Simulation summary

LaCuAl₃ [I4mm]
functional: DFT-r2SCAN
N_5d(EF) of La in states/(eV·La atom): 0.51
N_4f(EF) of La in states/(eV·La atom): 0.054
N_3d(EF) of Cu in states/(eV·Cu atom): 0.060
N_3p(EF) of Al in states/(eV·Al atom): 0.19

Mn4CoZnN2 [P-6m2]
functional: DFT-r2SCAN
N_3d(EF) of Mn in states/(eV·Mn atom): 0.35
N_3d(EF) of Co in states/(eV·Co atom): 0.41
N_3d(EF) of Zn in states/(eV·Zn atom): 0.007
N_2p(EF) of N in states/(eV·N atom): 0.12

CoRh₁₄Pt [Amm2]
functional: DFT-r2SCAN
N_3d(EF) of Co in states/(eV·Co atom): 1.13
N_4d(EF) of Rh in states/(eV·Rh atom): 1.30
N_5d(EF) of Pt in states/(eV·Pt atom): 0.78

Ca3Ni2Zn2Sb4 [P-3m1]
functional: DFT-r2SCAN
N_3d(EF) of Ca in states/(eV·Ca atom): 0.18
N_3d(EF) of Ni in states/(eV·Ni atom): 1.05
N_3d(EF) of Zn in states/(eV·Zn atom): 0.010
N_5s(EF) of Sb in states/(eV·Sb atom): 0.008
N_5p(EF) of Sb in states/(eV·Sb atom): 0.41